K3PrDy2O6 (C2/m) by r2SCAN => formation enthalpy -2.9 eV atom⁻¹
SrAu2Br8 (I422) by r2SCAN+rVV10 => nearest-neighbour bond length d(Au–Br) 2.46 Å, nearest-neighbour bond length d(Sr–Br) 3.16 Å
RbAg2BiCl6 (R3, #146) by r2SCAN with spin–orbit coupling => valence-band spin splitting 5 meV, α (VB spin splitting) 0.17 eV Å, conduction band spin-splitting energy 47 meV
NbV2B (Cmcm) by r2SCAN => formation enthalpy -0.5 eV atom⁻¹
Ba4O3F (Pm-3m, #221) by r2SCAN => CIELAB lightness L* 19, a* (CIELAB colour) 47, CIELAB b* -6, chroma C* 48
TiH2Br3 (P63/mmc, #194) by r2SCAN+U+rVV10 => hole effective mass in the ab plane 8.6 m_e, hole effective mass along [001] 1.1 m_e
BaRhGa2 (Pmmn) by r2SCAN => 4p orbital population per Ga atom (occupied states) 2.3, occupied Ga 4p band center relative to the Fermi level -2.88 eV
Fr2LiSbBr6 (Fm-3m, #225) by HSE06 => calculated minimum direct energy gap 3.46 eV, calculated Eg^SOC 2.92 eV, calculated minimum direct band gap with spin-orbit coupling 3.36 eV
RbKNbCl6 (P-31c, #163) by r2SCAN+rVV10 => mean atoms-in-molecules (AIM) basin volume for Rb 28.6 Å3, mean atoms-in-molecules (AIM) basin volume for K 21.9 Å3, mean atoms-in-molecules (AIM) basin volume for Nb 12.1 Å3, mean atoms-in-molecules (AIM) basin volume for Cl 34.5 Å3
TlAgThSe3 (Cmcm) by r2SCAN+rVV10 shifted to the HSE06 gap => refractive index along the a axis at 589 nm 3.21, refractive index n along [010] at λ = 589 nm 3.06, refractive index n in the crystallographic c direction at λ = 589 nm 3.11
Gd2HfO5 (C2/c, #15) by r2SCAN shifted to the HSE06 gap => photon energy at which the direct absorption coefficient reaches 1 μm⁻¹ 6.12 eV, calculated absorption onset energy minus bandgap 0.20 eV, photon energy at which the direct absorption coefficient reaches 10 μm⁻¹ 6.30 eV, α at 589 nm (direct transitions only) 0.00 per μm, limiting efficiency of a 0.5-micrometre-thick solar cell based on the direct absorption spectrum 0.0 %
SrCd5Cl12 (C2/m, #12) by r2SCAN+rVV10 => volume per atom 26 Å^3/atom
La3Co3Al (Cmcm, #63) by r2SCAN => Co–Co nearest-neighbor distance 2.34 Å, nearest-neighbour bond length d(Co–Al) 2.52 Å, nearest-neighbour bond length d(La–Co) 2.85 Å
CaSnB12 (Fm-3m, #225) by r2SCAN => compression modulus 156 GPa
RhPd5In6 (Cmmm, #65) by r2SCAN => λ_dip (reflectance) 570 nm, reflectance R(λ_dip) 35 %
Y8Ni2Pd (C2/m) by r2SCAN => local magnetic moment on Pd 0.04 μ_B
Rb3PaO4 (Cmmm, #65) by r2SCAN shifted to the HSE06 gap => refractive index along the a axis at 589 nm 1.75, refractive index n along [010] at λ = 589 nm 1.87, refractive index n in the crystallographic c direction at λ = 589 nm 1.82
GeN2I2 (C2/m, #12) by r2SCAN+rVV10 => effective mass of holes in the a direction 0.83 m_e, hole eff. mass (b direction) 0.90 m_e
C15H17BrO3S (P-1, #2) by HSE06 => calculated minimum direct energy gap 4.29 eV, calculated Eg^SOC 4.29 eV
CaPdCuGe2 (I-4m2) by r2SCAN => bare Drude plasma energy 5.74 eV, minimum unscreened plasma energy over polarizations 5.33 eV, ħω of the lowest plasmon 14.08 eV, localized surface plasmon resonance quality factor −ε1/ε2 at 633 nm 0.40, solar-weighted absorptance of an optically thick sample 40 %, VLT (10 nm film) 50 %
CeRu2P2 (I4/mmm, #139) by r2SCAN => magnetisation μ0M 0.094 T, spin polarization at the Fermi level 30 %
Ti2FeAl3 (P63/mmc, #194) by r2SCAN => average Ti Bader charge 1.09 e, average Fe Bader charge -2.89 e, average Al Bader charge 0.23 e
La5Co2Zn (I4/mcm, #140) by r2SCAN => d ln M/d ln V 2.30, bulk modulus under hydrostatic loading 35.9 GPa
HfTiRu (Amm2, #38) by r2SCAN => bare Drude plasma energy 3.70 eV, minimum unscreened plasma energy over polarizations 3.22 eV, ħω of the lowest plasmon 15.17 eV, solar-weighted absorptance of an optically thick sample 42 %, VLT (10 nm film) 17 %, spectral width of the indefinite-permittivity range 0.00 eV